Calculated properties

hybrid DFT (HSE06) gives orthorhombic LaBiAl2O6 (Cmc2_1) a calculated energy gap of 4.97 eV.
the study of adsorption in HSE06 (starting from r2SCAN's structures) predicts that the (0001) face of rhombohedral Zr3Sn2N2 (R-3m) has an E_ad of H using HSE06 of 0.01 eV, a ΔE_ads(OH) at the HSE06 level of 0.27 eV and a ΔE_ads(H) − ΔE_ads(OH) (HSE06) of -0.26 eV.
r2SCAN+U+rVV10 predicts that majindeite (Mg2Mo3O8) has a K_0 of 184 GPa.
hybrid DFT (HSE06) gives cubic Rb3SbTe4 (I-43m) a calculated direct band gap of 1.26 eV.
r2SCAN+U predicts that tetragonal NiTa2O6 (P4_2/mnm) (remark: without LO-TO splitting) has a highest optical phonon frequency at Γ of 886 cm-1.
DFT (r2SCAN) predicts that HfTi2TaC3N (R3m) has an average volume per atom of 10.8 Å^3/atom.
DFT (r2SCAN) predicts that tetragonal BaB2S (P4/mmm) has a net magnetization of 0.00 Bohr magnetons per atom.
DFT (r2SCAN) gives ReCoNi2 (Cmcm) an average volume per atom of 11.4 Å^3/atom.